Computed values

RuO4/Ti(0001), clean surface, associative (non-dissociative) adsorption at 0.84 nm⁻² by r2SCAN+rVV10 (remark: partly dissociated, with a bond stretched by over 18%; the slab's magnetism is unchecked; the slab's magnetism is probably much exaggerated; at best metastable, as a reacted form is lower in r2SCAN+rVV10) → shortest bond from adsorbate O to surface Ti 1.98 Å, largest change in Ru-O bond length on adsorption 0.406 Å